At the r²SCAN ΔSCF on r²SCAN+rVV10 geometries level, an S atom (in SH; bonded to H, and to 2 Zn of the surface) of reacted H2S (split into SH (on Zn) and H (on O)) on ZnO(10-10) (wurtzite, clean surface) (adsorption density 0.75 nm⁻²) (remark: its lab check passed, but had no case like this; other products may be lower) shows a binding energy E_b of the sulfur 2p3/2 level with respect to the vacuum level of the surface without adsorbates (calibrated to one measured line) of 167.65 eV. According to r2SCAN, C on Si's site next to a vacancy of O in alpha-quartz SiO2 (P3221) (net spin 0 μB at charge 0 and 1 μB at charge -1, in a metastable form at charge 0) (remark: it has rearranged away from the named sites; this method missed its lab check) has an E(−/0) - E_VBM of 4.28 eV and an E_CBM - E(−/0) of 2.33 eV. At the r²SCAN+rVV10 level, the band of the bend of CH bonded to two C, Pt and Ru (mixed with the C-C stretch of CH bonded to two C, Pt and Ru; the 2nd highest in wavenumber of 8 such; 2 modes per cell) at the reacting site after the step Pt(MeCp)Me3 → C9H15Pt* + H* (Pt(MeCp)Me3 dissociates at a C-H bond of the ring's methyl) on bare Ru(0001) surface (cell area 1.0 nm²) (remark: not checked against measurements; the product may have lower forms) shows an infrared intensity per cell for polarization perpendicular to the surface of 2.7 km/mol. According to DD-RSH-CAM, a Gd atom occupying an Al lattice site in monoclinic YAl3N4 (Cm, no. 8) (ordered alloy, Wyckoff position 2a, coordinated by 4 N at an average distance of 1.96 Å) (remark: this charge state isn't settled) has a d_min(Gd–N), q = +1 of 2.23 Å, a Gd dopant offset from the lattice site at q = +1 of 0.07 Å, a d_min(Gd–N), q = 0 of 2.24 Å and a Gd dopant offset from the lattice site at q = 0 of 0.08 Å. According to RPBE on r²SCAN geometries, the recoil ejection of H from the surface of InP(100)-(2×2), ending in P dimers with one H each (T = 0 K, cell area A = 1.39 nm², outward recoil ⊥ surface, outermost H bound to 1 surface P) (remark: not checked against measurements) has an energy cost of removing a neutral hydrogen atom with all atomic positions fixed of 3.19 eV. According to rev-vdW-DF2 on r²SCAN+rVV10 geometries, a single B atom on a pristine freestanding 1H-WSe2 monolayer (deepest site) (remark: a lower site may be missing) has a total magnetic moment of 1 Bohr magnetons. According to HSE06 on r²SCAN+rVV10 geometries, the tetragonal polymorph of HfO2 (P42/nmc) with 6.25% of its cation sites taken by Sc and 6.25% by P (no applied stress, one SQS realization with cell contents Hf28Sc2P2O64) (remark: not checked against measurements; the tetragonal cell is distorted, and is tetragonal only on average) has an offset of the highest occupied level from that of the polar Pca2_1 phase, aligned at the anions of -0.19 eV and a CBM relative to the polar Pca21 phase's CBM, anion-aligned of 0.02 eV. At the r²SCAN-D4//ωB97X-D3(BJ) level, the gas-phase oxygen transfer Cu(acac) + N2O → CuO(acac) + N2 (acac: acetylacetonate) (remark: the same calculation in ωB97M-V missed its lab check on activation energies; a far lower saddle may exist) shows a H(TS) − H(separated reactants) at 298 K for triplet step 1 of 2 of 64.9 kJ mol⁻¹. According to DD-r²SCAN + one-dimensional multiphonon theory with HSE06 coupling, a pair made of substitutional Sb and the Si self-interstitial in Si (total magnetic moment 1 μB for q = 0 and 0 μB for q = -1) (remark: it has rearranged away from the named sites; other routes probably dominate; such values missed their lab check badly, and real capture can be far faster) has an electron capture cross section by direct multiphonon emission at room temperature for the defect in charge state 0 of 9.6e-22 cm². At the PBE0-D3(BJ)/SMD//B3LYP-D4 level, the aqueous reaction NH3 + Ta(O)(OH)2(OTa(O)(OH)2) → Ta(O)(OH)2(NH2) + Ta(O)(OH)3 (undissociated molecules at 1 mol/L in pure water, no explicit solvent) (remark: checked against only a few measurements) shows a reaction free energy at 25 °C of 56.1 kJ mol⁻¹. At the rev-vdW-DF2 level, the reaction HCOOH* → CHOH* + O* on Ir(111) precovered with 7.8 CO per nm² (1.03 nm² cell) (remark: the barrier may be too high, as the path starts above the reactants' lowest state; the layer rearranges into a higher form than its reference, and a lower one may exist) shows an O–C distance in the transition state, breaking bond of 2.09 Å, a magnitude of the imaginary frequency at the transition state in the rigid-slab approximation of 304 cm-1, a net charge on the adsorbate at the saddle point (Bader partitioning) of -0.54 e and a ZPE correction to E_a,fwd of -0.05 eV. At the r²SCAN+rVV10//rev-vdW-DF2 level, the dissociation of adsorbed H2 into 2 adsorbed H on Al/Sc-terminated Al3Sc(111) precovered with N(CH3)2 at 4.3 per nm² (surface cell area 1.16 nm²) (remark: not checked against measurements) shows a reaction energy for separately adsorbed reactants and products of -0.40 eV.